First-principles data

Crystal & System & Functional & Remark & Nuclear quadrupole coupling constant C_Q of ⁷¹Ga [MHz] \\
\hline
amorphous InGaZnO4 cooled from the melt at 3 K/ps & Ga atom (bonded to 4 O; 3.78 Å from the defect) at interstitial H (charge -1; as H on metal; nearest metals Zn at 1.6 Å, In at 1.8 Å, In at 3.4 Å, In at 3.4 Å and Zn at 3.4 Å) & HSE06 on r²SCAN geometries & such values missed their lab check; a learned potential made the glass; usually not the lowest form at this charge; includes a lasting rearrangement of the glass & 8.6 \\